Simulation summary

crystal, symmetry, case, theory, remark, result
IrGa, P63/mmc, -, r²SCAN, -, mean distance to the nearest neighbour 2.515 Å; lattice constant a 3.543 Å; lattice constant c 5.856 Å; mean distance from the Ga site to its 6 nearest neighbours 2.515 Å
Al2BAs3, Imm2, "+1% biaxial strain in the (100) plane, other dimensions held", GGA-PBEsol, -, mean distance to the nearest neighbour 2.225 Å; shortest distance from Al to its first shell of neighbours 2.435 Å; longest distance from Al to its first shell of neighbours 2.484 Å
monoclinic Ba2CdO3, "C2/c, #15", using the Ba2ZnO3 cell parameters, r²SCAN, -, mean distance to the nearest neighbour 2.247 Å; mean distance from the Cd site to its 4 nearest neighbours 2.132 Å
SrCuO6I, P312, "+1.5% uniaxial strain along [1-100], other dimensions held", HSE, doubtful: two programs disagree under PBEsol, mean distance to the nearest neighbour 1.960 Å; shortest distance from Sr to its first shell of neighbours 2.535 Å; longest distance from Sr to its first shell of neighbours 2.551 Å
monoclinic CaPN, "P2_1/m, #11", using the CaAsN cell parameters, GGA-PBEsol, -, mean distance to the nearest neighbour 1.923 Å; mean distance from the P site to its first shell of neighbours 1.658 Å
trigonal InGa3N3As, "P3m1, #156", using the InAl3N3As cell parameters, r²SCAN, -, mean distance to the nearest neighbour 2.016 Å; mean distance from the Ga site to its first shell of neighbours 2.001 Å
trigonal TaS2, "P-3m1, #164", using the TaSe2 cell parameters, r²SCAN+D3(BJ), -, mean distance to the nearest neighbour 2.491 Å; mean distance from the S site to its 3 nearest neighbours 2.491 Å
TaCoSn, F-43m, on the lattice of VCoSn, r²SCAN, -, mean distance to the nearest neighbour 2.496 Å; mean distance from the Ta site to its 4 nearest neighbours 2.496 Å
tetragonal CoTiNi2N, "P4/mmm, #123", using the CoPtNi2N cell parameters, GGA-PBEsol, doubtful, mean distance to the nearest neighbour 2.020 Å; mean distance from the Ti site to its 12 nearest neighbours 2.652 Å
TaFeNiAl, F-43m, on the lattice of TaFeIrAl, r²SCAN, -, mean distance to the nearest neighbour 2.640 Å; mean distance from the Ni site to its 8 nearest neighbours 2.640 Å
Ba2RuRhGe2, P-4m2, "+1% uniaxial strain along [100], other dimensions held", GGA-PBEsol, -, mean distance to the nearest neighbour 2.750 Å; shortest distance from Ru to its first shell of neighbours 2.466 Å; longest distance from Ru to its first shell of neighbours 2.478 Å
hexagonal CaAg2Sn3, "P6/mmm, #191", using the BaAg2Sn3 cell parameters, GGA-PBEsol, -, mean distance to the nearest neighbour 3.026 Å; mean distance from the Ca site to its 18 nearest neighbours 3.814 Å
triclinic BeAg2GeTe3Se, "P1, #1", "biaxially strained by +3% in the (001) plane, cell otherwise fixed", HSE, -, mean distance to the nearest neighbour 2.506 Å; shortest distance from Ag to its first shell of neighbours 2.779 Å; longest distance from Ag to its first shell of neighbours 2.905 Å
tetragonal MgLa2Y, "P4mm, #99", "biaxially strained by +1.6% in the (001) plane, cell otherwise fixed", r²SCAN, -, mean distance to the nearest neighbour 3.452 Å; shortest distance from Y to its first shell of neighbours 3.312 Å; longest distance from Y to its first shell of neighbours 3.839 Å
rhombohedral Sn2Ge3SeTe4, "R3m, #160", "biaxially strained by -2.4% in the (11-20) plane, cell otherwise fixed", r²SCAN+rVV10, -, mean distance to the nearest neighbour 2.839 Å; shortest distance from Sn to its first shell of neighbours 2.803 Å; longest distance from Sn to its first shell of neighbours 3.176 Å
cubic WFeCoSi, "F-43m, #216", using the NbFeCoSi cell parameters, r²SCAN, -, mean distance to the nearest neighbour 2.528 Å; mean distance from the W site to its 8 nearest neighbours 2.528 Å
VPtGa, F-43m, on the lattice of TaPtGa, r²SCAN, -, mean distance to the nearest neighbour 2.607 Å; mean distance from the V site to its 4 nearest neighbours 2.607 Å
rhombohedral V2O3, -, "biaxially strained by -3.6% in the (10-10) plane, cell otherwise fixed", r²SCAN, -, mean distance to the nearest neighbour 1.908 Å; shortest distance from V to its first shell of neighbours 1.907 Å; longest distance from V to its first shell of neighbours 2.035 Å
monoclinic ScWN3, "Pm, #6", using the YWN3 cell parameters, GGA-PBEsol, -, mean distance to the nearest neighbour 1.946 Å; mean distance from the Sc site to its 6 nearest neighbours 2.280 Å
trigonal MnRu3Ga2, "P-3m1, #164", using the MnNi3Ga2 cell parameters, r²SCAN, -, mean distance to the nearest neighbour 2.491 Å; mean distance from the Ru site to its 14 nearest neighbours 2.665 Å
Hf2ZrSnSe8, P3m1, +3.6% shear strain between [11-20] and [0001], r²SCAN+D3(BJ), -, mean distance to the nearest neighbour 2.679 Å; shortest distance from Sn to its first shell of neighbours 2.690 Å; longest distance from Sn to its first shell of neighbours 2.706 Å
rock-salt ScS, -, "-2.25% strain along [001], no Poisson relaxation", r²SCAN, -, mean distance to the nearest neighbour 2.546 Å; shortest distance from Sc to its first shell of neighbours 2.546 Å; longest distance from Sc to its first shell of neighbours 2.604 Å
tetragonal YGa3N4, "I-42m, #121", using the InGa3N4 cell parameters, r²SCAN, -, mean distance to the nearest neighbour 1.969 Å; mean distance from the Y site to its 4 nearest neighbours 2.191 Å
ScSb2Se2S2Br, C2/m, "+2% uniaxial strain along [010], other dimensions held", r²SCAN+D3(BJ), -, mean distance to the nearest neighbour 2.695 Å; shortest distance from Se to its first shell of neighbours 2.690 Å; longest distance from Se to its first shell of neighbours 2.699 Å